Calculated properties

(0001) surface of AlN, three quarters of its topmost aluminum atoms capped by NH2 and the remainder by NH3, after exchanging 9.0 NH2 per square nanometer for bromine, removal of one surface atom as AlBr3(g), lateral cell area of 1.00 nm² by r2SCAN+rVV10 (remark: not checked against measurements; a rebuilt layer, which a real surface needn't reach; an upper bound; the polar slab has an unscreened field) → removal energy (at the easiest site found, with any ligands taken from the surface) 1.36 eV
pristine cobalt (0001) substrate, C atom (in CH3; bonded to 3 H, and to 3 Co of the surface) of reacted ZnMe2 (split into CH3Zn (on Co) and CH3 (on Co)), coverage = 1.19/nm2 by RPBE ΔSCF on r2SCAN+rVV10 geometries (remark: its lab check passed, but had no case like this; other products may be lower) → core-level C 1s binding energy (from the Fermi level, calibrated to one measured line) 283.86 eV
CoCp2 adsorbed on fluorinated bixbyite Y2O3(111), with 3.1 bridging F per nm², coverage 0.52 per nm², intact by r2SCAN+rVV10 (remark: not checked against measurements) → adsorption energy (negative if bound) -1.26 eV
Cu growth on Cu(111) by thermal ALD from Cu(P(CH3)3)(acetylacetonate) and then SiH(CH3)3, doses: 10 Pa for 2 s then 100 Pa for 10 s, with 5 s purges, acac: acetylacetonate by a mean-field microkinetic model on r2SCAN+rVV10//rev-vdW-DF2 (worse than guessing on published processes) (remark: this model missed its lab check; the model has no sink for the precursor's carbon, so any that stays limits growth; no sign that the precursor is stable; near this end, growth that counts as self-limited may still rise with the dose; near this end, a gap in growth may be false, as a full layer can jam in the model) → highest temperature of the ALD window (scanned from 50 to 400 °C) 225 °C
Ru2Al3 in I4/mmm, neutral Al vacancy, rich limits set by the pure elements or spontaneous vacancies, ignoring other compounds by DFT-r2SCAN (remark: not checked against measurements) → formation energy (Ru-rich) 2.00 eV, formation energy (Al-rich) 3.28 eV
gaseous MnCp(C2Me2)(CO), name: (2-butyne)(carbonyl)(cyclopentadienyl)manganese by PBE0-D3(BJ)//ωB97X-D3(BJ) (remark: not checked against measurements; a ground state's spin is unsure) → vertical ionization energy 6.45 eV, adiabatic ionization energy 6.28 eV, adiabatic electron affinity 0.80 eV, anion vertical detachment energy 1.48 eV
C in the Σ5 (001) twist grain boundary of FCC Ir, solute coverage of one atom per 0.74 nm² by DFT-r2SCAN (remark: not checked against measurements) → free-surface segregation energy from an interstitial site in bulk Ir (negative if bound) (solute left where the cleavage finds it) -1.97 eV
clean C54-TiSi2(001), C atom (bonded to 3 H and N; C-N 1.45 Å; one of 4 alike) of intact adsorbed Sn(NMe2)4, coverage = 0.64/nm2 by r2SCAN+rVV10 (remark: the thin slab distorts; the surface is metastable, as it has a lower form; partly dissociated, with a bond stretched by over 18%; at best metastable, as a reacted form is lower) → shortest bond length C-H 1.09 Å, longest bond length C-H 1.10 Å, height above the adsorbate-free surface's top heavy atom 5.0 Å
single Ta-for-Si substitution 2.1 Å under the terminating Sc plane of ScSi(010), setting with b > a > c, off-site relaxation of Ta by RPBE on rescaled rev-vdW-DF2 geometries (remark: the same calculation in rev-vdW-DF2 missed its lab check on pure metals; a host atom moved far off its site; reference state: run without spin, though it may be magnetic) → segregation energy (from the like site 5.4 Å deep, negative if this site is favored) -0.64 eV
reaction Ni(CO)4* → Ni(CO)3* + CO* on Si-terminated NiSi2(111) whose surface already holds 2.6 N(CH3)2 per nm², simulation cell of 1.15 nm² in the surface plane by harmonic transition-state theory on r2SCAN+rVV10//rev-vdW-DF2 (remark: the same calculation in rev-vdW-DF2 missed its lab check on clean surfaces' barriers; an adsorbed state may be short-lived; may be too fast, as any rise to the separated fragments isn't counted) → log10 of the forward rate constant in s⁻¹ (200 °C) 2.1, log10 of the forward rate constant in s⁻¹ (300 °C) 3.6, log10 of the forward rate constant in s⁻¹ (400 °C) 4.7
cubic NbN in #225, shear plane (110), shear direction [1-10], constant isotropic confining pressure 8 GPa, all other stresses relaxed, stress and strain zeroed after pressurization by DFT-r2SCAN (remark: in r2SCAN the structure is unstable, or nearly so, even before it's strained) → true shear stress (at 1.4% shear strain) 4.32 GPa, true shear stress (at 3.5% shear strain) 10.2 GPa, true shear stress (at 7% shear strain) 18.9 GPa, true shear stress (at 10.5% shear strain) 25.6 GPa, true shear stress (at 14% shear strain) 29.2 GPa, true shear stress (at 17.5% shear strain) 30.1 GPa
RuF5 on Al-terminated RuAl(100) with a preadsorbed CH3 density of 5.6 × 10¹⁴ cm⁻², simulation cell of 1.07 nm² in the surface plane by optB88-vdW//rev-vdW-DF2 (remark: the same calculation in rev-vdW-DF2 missed its lab check on clean surfaces; the layer rearranges into a higher form than its reference, and a lower one may exist; it may split as it lands) → change in adsorption energy from the clean surface (positive if weaker) 1.56 eV
aqueous-phase Si–O bond breaking in the Si(OH)3-OB(OH)2 borosilicate-glass cluster model by HF and H3PO4, reactants plus 3 explicit H2O, preformed etchant complex conc. 1 M, associative mechanism by ωB97M-V/C-PCM//B3LYP-D4 (remark: this method missed its lab check) → Gibbs energy of the reactant complex relative to the separated reactants (25 °C) 22.9 kJ/mol, Gibbs energy of the first transition state relative to the separated reactants (Si-F forms and 2 H transfers, 25 °C) 66.9 kJ/mol, Gibbs energy of the first intermediate relative to the separated reactants (adduct, 25 °C) 18.4 kJ/mol, Gibbs energy of the second transition state relative to the separated reactants (H transfer, 25 °C) 32.4 kJ/mol, Gibbs energy of the second intermediate relative to the separated reactants (adduct, 25 °C) 13.0 kJ/mol, Gibbs energy of the third intermediate relative to the separated reactants (adduct, 25 °C) 20.1 kJ/mol
chlorine substituted on a Si site at the CSL interface between C54-type TiSi2(001) and N-terminated wurtzite AlN(000-1), area per solute 0.79 nm², commensurate at 4:9 surface cells, twist angle of 0.1°, in-plane strains of 2.5% and 1.9% in AlN, lattice axes labelled a < b < c by DFT-PBEsol (remark: the same calculation in r2SCAN missed its lab check; an idealized interface, with no sites tried inside the AlN; may depend strongly on the coverage; the conductor would break within itself first; the fracture surfaces are metastable) → Rice-Wang change in the work of separation per solute atom (negative if embrittling) (solute on the TiSi2 fracture surface) -2.83 eV
amorphous gallium-zinc oxide (1:1 Ga:Zn), O atom (bonded to 2 Ga and 1 Zn; 3.07 Å from the defect) at an O vacancy holding one H (charge +1; as H on metal; the missing O was bonded to 2 Ga and 1 Zn; nearest metals Ga at 1.8 Å, Zn at 2.0 Å, Ga at 3.1 Å, Ga at 3.5 Å and Zn at 3.6 Å) by DFT-r2SCAN (remark: not checked against measurements; a learned potential made the glass; without the cell's charged background, about 0.2 eV higher per unit of positive charge; with the core hole its sign may differ) → initial-state O 1s binding-energy shift (relative to its element's mean in the defect-free film) 0.16 eV, initial-state O 1s binding-energy shift (relative to the same atom without the defect) -0.02 eV
Co(tmeda)Cl2 adsorbed on Si-terminated CoSi2(111), tmeda: tetramethylethylenediamine by detailed balance with unit sticking on optB88-vdW//rev-vdW-DF2 (remark: the same calculation in rev-vdW-DF2 missed its lab check on binding energies; some starts fell apart, so it may be short-lived) → log10 of the desorption rate constant in s⁻¹ (200 °C) -5.0, log10 of the desorption rate constant in s⁻¹ (300 °C) -0.8, log10 of the desorption rate constant in s⁻¹ (400 °C) 2.1